Within r²SCAN, ZnSiAs2 (R3m) (at 1.5 GPa) is found to have a density of states within about 0.2 eV of the Fermi energy of 0.098 states/eV per atom.